First-principles data

compound & symmetry & theory & lowest optical phonon frequency at Γ (imaginary shown as negative) [cm-1] \\
\hline
Ni$_{4}$Mn & I4/mmm & PET-OMat-S (machine-learned potential) & 127.7 \\